{"compound": "CoNbSi2Ti", "space_group": "I-4m2", "system": "at 7.5 GPa", "method": "HSE06", "remark": "without LO-TO splitting", "highest phonon wavenumber at q = 0 (without LO–TO splitting) [cm⁻¹]": 600}